[HSE06] tetragonal CPb5SiSn (I-4, no. 82): average volume per atom = 30.8 Å³ per atom
[PBEsol] monoclinic Na2SSnTe3Zn (Cm, no. 8): frequency of the lowest Γ-point optical mode (negative values denote imaginary frequencies) = 32.24 1/cm